| crystal | space group | case | method | remark | threshold displacement energy (for any lasting damage) [eV] | threshold displacement energy (for a Frenkel pair, not necessarily of the struck atom) [eV] |
|---|---|---|---|---|---|---|
| ordered In0.5Ga0.5As | - | In PKA, CuAu-ordered zinc blende structure, bonded to 4 As, 144-atom cell at 0 K, kicked about 3° off [001], 50° from pointing at a bonded neighbour, on a line that passes 2.0 Å from the As atom 1.7 Å ahead | r2SCAN molecular dynamics | not checked against measurements | 18.0 | 18.0 |
| ZnGaInO4 | - | O PKA, layered, Ga/Zn-ordered structure, axes b < a < c, bonded to 1 Ga and 3 In, 182-atom cell at 0 K, kicked about 3° off [-100], 28° from pointing at a bonded neighbour, on a line that passes 1.1 Å from the In atom 2.0 Å ahead | r2SCAN molecular dynamics | this method missed its lab check in oxides; may be off, as a trajectory didn't conserve energy well; may depend on the k-points and the cell's size | 21.6 | 21.6 |
| GaSb | F-43m, No. 216 | Ga PKA, bonded to 4 Sb, 144-atom cell at 0 K, kicked about 3° off [111], 3° from pointing at a bonded neighbour, on a line that passes 0.1 Å from the Sb atom 2.6 Å ahead | r2SCAN molecular dynamics | not checked against measurements; the pseudopotentials are a few % off in the closest collision | 13.7 | 13.7 |